First-principles data

a-SiO2 with an OH site density of 4.1 sites/nm², reaction O-H* + BuCN → O-(BuCN·H)* (BuCN = pentanenitrile), slab cell with a surface area of 1.45 nm² by HSE06-D3(BJ)//r²SCAN+rVV10 (remark: r2SCAN+rVV10 missed its lab check on barriers; a lower path may exist; one patch of a glass that a learned potential made; the slab has a lower form) => transition-state energy relative to the adsorbed state 2.05 eV, energy of the transition state with respect to the separated reactants 0.73 eV
H/Si(001)-(2×1) with ε∥ = −3.0%, reaction SiCl2(g) + H* → SiHCl2* (insertion in a surface bond) at a surface Si atom, lateral cell area of 2.22 nm² by rev-vdW-DF2//r²SCAN+rVV10 (remark: not checked against measurements) => forward reaction barrier from the adsorbed state 0.58 eV, ETS − E(separated reactants) 0.12 eV, activation energy for the back reaction 1.82 eV, maximum uphill energy along the reaction pathway, from any state to any later one 0.58 eV